Calculated properties

formula & symmetry & theory & remark & result \\
\hline
BaAsF & Cmcm & DFT-PBEsol & doubtful & near-Fermi-level density of states (DOS, window half-width ≈ 0.2 eV) 0.159 states/eV per atom \\
PdSnF6 & R-3m & DFT-HSE06 & - & effective mass of electrons 0.59 m0 \\
SrCaCl2Br2 & P-1 & DFT-r2SCAN & - & ΔE_f -2.63 eV atom⁻¹ \\
SrLaPd2As2 & C2/m & DFT-r2SCAN & - & calculated E_gap 0.00 eV \\